Simulation summary

* CdAs (space group Pbca, No. 61): r2SCAN shifted to the HSE06 gap real part of the refractive index for E ∥ a at 589 nm 5.47, real part of the refractive index for E ∥ b at 589 nm 4.19, index of refraction along c at a wavelength of 589 nm 4.50
* C6H6BIO2 (space group P-1, No. 2): r2SCAN+rVV10 shifted to the HSE06 gap refractive index at 589 nm in a direction 42° from the a axis 1.60, refractive index at 40° from [001] at a wavelength of 589 nm 1.91, refractive index at 589 nm in a direction 47° from the b axis 2.07
* C7H13CoN6 (space group P21/m, No. 11): r2SCAN+rVV10 shifted to the HSE06 gap real part of the refractive index for E ∥ b at 589 nm 1.63, refractive index at 53° from [001] at a wavelength of 589 nm 1.65, refractive index at 589 nm in a direction 27° from the a axis 1.67
* Cs2Ce2CdS6 (space group C2/m, No. 12): r2SCAN+rVV10 shifted to the HSE06 gap refractive index at 589 nm normal to the ab plane 2.29, real part of the refractive index for E ∥ b at 589 nm 2.71, real part of the refractive index for E ∥ a at 589 nm 2.73
* C8H12O8Si (space group P-421c, No. 114): r2SCAN+rVV10 shifted to the HSE06 gap refractive index at 589 nm (E ⊥ c) 1.52, index of refraction along c at a wavelength of 589 nm 1.62
* MnAl2Sb2(PO4)6 (space group P21/c, No. 14): r2SCAN+U shifted to the HSE06 gap real part of the refractive index for E ∥ b at 589 nm 1.64, refractive index at 40° from [001] at a wavelength of 589 nm 1.64, refractive index at 589 nm in a direction 39° from the a axis 1.65
* RbPbClF2 (space group Cmcm): r2SCAN shifted to the HSE06 gap with spin–orbit coupling real part of the refractive index for E ∥ a at 589 nm 1.77, real part of the refractive index for E ∥ b at 589 nm 1.77, index of refraction along c at a wavelength of 589 nm 1.80
* alpha-BiNbO4: r2SCAN shifted to the HSE06 gap real part of the refractive index for E ∥ a at 589 nm 2.33, real part of the refractive index for E ∥ b at 589 nm 2.38, index of refraction along c at a wavelength of 589 nm 2.36
* LiBrO4·H2O (space group C2/c, No. 15): r2SCAN shifted to the HSE06 gap refractive index at 589 nm in a direction 43° from the a axis 1.67, real part of the refractive index for E ∥ b at 589 nm 1.68, refractive index at 21° from [001] at a wavelength of 589 nm 1.69
* SrSnOSe (space group Pnma): r2SCAN+rVV10 shifted to the HSE06 gap real part of the refractive index for E ∥ a at 589 nm 2.76, real part of the refractive index for E ∥ b at 589 nm 3.07, index of refraction along c at a wavelength of 589 nm 2.77
* RbLiVCl6 (space group P312): r2SCAN+U+rVV10 shifted to the HSE06 gap refractive index at 589 nm (E ⊥ c) 1.94, index of refraction along c at a wavelength of 589 nm 1.90
* TlSn2Br5 (space group I4/mcm, No. 140): r2SCAN+rVV10 shifted to the HSE06 gap refractive index at 589 nm (E ⊥ c) 2.60, index of refraction along c at a wavelength of 589 nm 2.47
* TlCuScBr6 (space group C2, No. 5): r2SCAN+rVV10 shifted to the HSE06 gap refractive index at 22° from [001] at a wavelength of 589 nm 1.70, real part of the refractive index for E ∥ b at 589 nm 1.89, refractive index at 589 nm in a direction 20° from the a axis 2.10
* CoSF (space group P2/m): r2SCAN shifted to the HSE06 gap refractive index at 18° from [001] at a wavelength of 589 nm 2.38, real part of the refractive index for E ∥ b at 589 nm 2.84, refractive index at 589 nm in a direction 11° from the a axis 3.20
* HfZr2Au4Sn4 (space group I-42m, No. 121): r2SCAN shifted to the HSE06 gap refractive index at 589 nm (E ⊥ c) 5.31, index of refraction along c at a wavelength of 589 nm 4.36
* PdSe8Cl2 (space group Pbca, No. 61): r2SCAN+rVV10 shifted to the HSE06 gap real part of the refractive index for E ∥ a at 589 nm 3.17, real part of the refractive index for E ∥ b at 589 nm 3.12, index of refraction along c at a wavelength of 589 nm 2.97
* YAB (YAl3(BO3)4) (space group R32): r2SCAN shifted to the HSE06 gap refractive index at 589 nm (E ⊥ c) 1.75, index of refraction along c at a wavelength of 589 nm 1.69; vs measured: refractive index 1.7553 (at 1064 nm, in the basal plane), refractive index 1.6869 (at 1064 nm, along c)
* Ba5In4Te4Se7 (space group Imm2): r2SCAN+rVV10 shifted to the HSE06 gap real part of the refractive index for E ∥ a at 589 nm 3.02, real part of the refractive index for E ∥ b at 589 nm 2.88, index of refraction along c at a wavelength of 589 nm 2.73
* NiCm6Si2S14 (space group P3, No. 143): r2SCAN shifted to the HSE06 gap refractive index at 589 nm (E ⊥ c) 2.68, index of refraction along c at a wavelength of 589 nm 2.65
* Ca3Mg2Cu2As4 (space group P-3m1, No. 164): r2SCAN shifted to the HSE06 gap refractive index at 589 nm (E ⊥ c) 3.79, index of refraction along c at a wavelength of 589 nm 3.48
* Ni5O8 (space group C2/m, No. 12): r2SCAN+U shifted to the HSE06 gap refractive index at 589 nm in a direction 21° from the a axis 3.39, real part of the refractive index for E ∥ b at 589 nm 3.55, refractive index at 28° from [001] at a wavelength of 589 nm 3.78
* CsAcO2 (space group R-3m, No. 166): r2SCAN shifted to the HSE06 gap refractive index at 589 nm (E ⊥ c) 1.94, index of refraction along c at a wavelength of 589 nm 1.89
* Ho2ZnS4 (space group Pnma, No. 62): r2SCAN shifted to the HSE06 gap real part of the refractive index for E ∥ a at 589 nm 2.43, real part of the refractive index for E ∥ b at 589 nm 2.45, index of refraction along c at a wavelength of 589 nm 2.43
* Cs2PbCl3F (space group Immm, No. 71): r2SCAN shifted to the HSE06 gap with spin–orbit coupling real part of the refractive index for E ∥ a at 589 nm 1.73, real part of the refractive index for E ∥ b at 589 nm 1.96, index of refraction along c at a wavelength of 589 nm 1.83
* Co2FeO4 (space group Imma, No. 74): r2SCAN+U shifted to the HSE06 gap real part of the refractive index for E ∥ a at 589 nm 2.42, real part of the refractive index for E ∥ b at 589 nm 2.41, index of refraction along c at a wavelength of 589 nm 2.40
* Li3TaSeS3 (space group R3m, No. 160): r2SCAN+rVV10 shifted to the HSE06 gap refractive index at 589 nm (E ⊥ c) 2.01, index of refraction along c at a wavelength of 589 nm 2.08
* RbUOCl4 (space group C2/m, No. 12): r2SCAN+rVV10 shifted to the HSE06 gap real part of the refractive index for E ∥ b at 589 nm 1.79, n(589 nm) nearly ⊥ bc 1.80, refractive index at 4° from [001] at a wavelength of 589 nm 1.86
* Cs2Rb2OCl2 (space group I4/mmm, No. 139): r2SCAN+rVV10 shifted to the HSE06 gap refractive index at 589 nm (E ⊥ c) 1.63, index of refraction along c at a wavelength of 589 nm 1.75
* PrGdZn2As2O2 (space group P4mm): r2SCAN shifted to the HSE06 gap refractive index at 589 nm (E ⊥ c) 3.40, index of refraction along c at a wavelength of 589 nm 3.11
* Ca2MgBi2 (space group Ibam, No. 72): r2SCAN shifted to the HSE06 gap with spin–orbit coupling real part of the refractive index for E ∥ a at 589 nm 4.43, real part of the refractive index for E ∥ b at 589 nm 4.04, index of refraction along c at a wavelength of 589 nm 4.17
* Cs2Ag2MnBr6 (space group R-3m): r2SCAN+U+rVV10 shifted to the HSE06 gap refractive index at 589 nm (E ⊥ c) 1.99, index of refraction along c at a wavelength of 589 nm 1.89
* Fe2Mo3O12 (space group P-1, No. 2): r2SCAN+U shifted to the HSE06 gap refractive index at 32° from [001] at a wavelength of 589 nm 2.13, refractive index at 589 nm in a direction 23° from the b axis 2.15, refractive index at 589 nm in a direction 60° from the a axis 2.20